DFT results

Calculations on ilmenite CdSnO3 ((11-20) biaxial strain, ε = +3%) with GGA-PBEsol yield a half-trace of the in-plane stress tensor (compression negative) of 5.560 GPa.
With PET-MAD-S 1.6+D3(BJ) (machine-learned potential), we obtain for WS2 (No. 194) a B_0 of 71 GPa. Measurements on WS2 (P63/mmc) find a bulk modulus of 61 GPa.
With r²SCAN, we obtain for WMo (No. 65) ((100) biaxial strain, ε = -2%) a N(E_F) of 0.476 states/eV per atom and a mean Fermi velocity ⟨v_F⟩ of 8.630 10⁵ m/s.
Calculations on Mg2GaAl3O8 (No. 12) with MACE-MPA-0 (machine-learned potential) yield a B_0 of 190 GPa.
Calculations on Pb2SSe (No. 123) with SevenNet-l3i5 (machine-learned potential) yield a cell volume per atom of 29 Å^3/atom.
Calculations on Nb2CuAl (No. 47) ((001) biaxial strain, ε = +2%) with r²SCAN yield a cell volume per atom of 16 Å^3/atom.
With HSE06@PBE, we obtain for Na2TeO (No. 157) a calculated smallest valence-to-conduction band gap at the same k-point of 1.814 eV.
Calculations on SnGe2Si3N8 (No. 5) with WC yield an electron effective mass of 0.32 m₀.
Calculations on TiMo3Se4Te4 (No. 6) ((001) biaxial strain, ε = +1.2%) with rev-vdW-DF2 yield a cell volume per atom of 24 Å^3/atom.
With PBE+D3(BJ), we obtain for W2MoReS8 (No. 156) (-2.4% uniaxial deformation along [11-20]) a unit cell dimension a of 3.135 Å, a c-axis length of 24.20 Å, a mass per unit volume of 7.408 g/cm^3, an average nearest-neighbor distance of 2.393 Å, a shortest W–neighbor distance in the first coordination shell of 2.395 Å and a maximum distance from W to its first-shell neighbors of 2.412 Å.
Calculations on a 2D sheet of VSe2 (ε_biax = +1% in plane) with GGA-PBEsol yield a lowest optical phonon frequency at Γ (imaginary shown as negative) of 120.4 1/cm.
With HSE06@PBE, we obtain for cubic Rb2Se (under 4 GPa) a calculated band gap E_g of 3.0 eV.
Calculations on ilmenite MgTiO3 (under 2.5 GPa) with HSE03 yield a calculated band gap E_g of 5.0 eV. Experiment gives MgTiO3 (geikielite, R-3) at ambient pressure a band gap of 3.7 eV.
Calculations on PdNi2 (No. 139) (collinear AFM, moments changing sign from one (110) plane to the next) with WC (remark: doubtful: it includes the strain energy of another functional's geometry) yield a relative energy E_rel (FM-initialized state taken as zero) of 58.83 meV per Ni atom.
Calculations on NbMo (Cmmm) with r²SCAN yield a lowest optical phonon frequency at Γ (imaginary shown as negative) of 198.1 1/cm.
Calculations on rutile MgF2 ((001) biaxial strain, ε = -2.4%) with HSE06@PBE yield a calculated band gap E_g of 9.5 eV. Experiment gives unstrained MgF2 (P42/mnm) a band gap of 12.2 eV.